Computed values

Compound & Case & Method & Remark & Segregation energy from the same sort of site in bulk TiSi2 (negative if bound) (most stable site) [eV] \\
\hline
W-for-Ti substitution at the (011) twin boundary of C54-TiSi$_{2}$ & 0.88 solute atoms per nm², with a the shortest axis and c the longest & RPBE & not checked against measurements; the solute's site lies off the boundary plane & 0.08 \\